First-principles data

VMnRuGe (space group F-43m)
functional: DFT (r2SCAN)
mean Bader basin volume (V): 9.2 Å³
mean Bader basin volume (Mn): 11.4 Å³
mean Bader basin volume (Ru): 16.2 Å³
mean Bader basin volume (Ge): 13.2 Å³

MnAuTe$_4$ (space group C2/m)
functional: r2SCAN+rVV10
mean Bader basin volume (Mn): 13.0 Å³
mean Bader basin volume (Au): 23.1 Å³
mean Bader basin volume (Te): 31.0 Å³